First-principles data

## wurtzite zinc monoxide [P63mc, #186], carbon incorporated on the oxygen sublattice (CO)
r²SCAN results
remark: this charge state isn't settled
nearest-neighbour C–O distance, charge state +6: 1.29 Å
off-center displacement of C (charge state +6): 2.13 Å